With harmonic transition-state theory on r2SCAN+rVV10//rev-vdW-DF2, we obtain for BHF* dissociation to BH* + F* at the (111) surface of molybdenum (remark: the same calculation in rev-vdW-DF2 missed its lab check on barriers) a log10(k1/s⁻¹), forward step, T = 200 °C of 9.0, a log10(k1/s⁻¹), forward step, T = 300 °C of 9.7, a log10(k1/s⁻¹), forward step, T = 400 °C of 10.2 and a log10 of the reverse rate constant in s⁻¹ at 300 °C, per site at unit coverages of 5.6.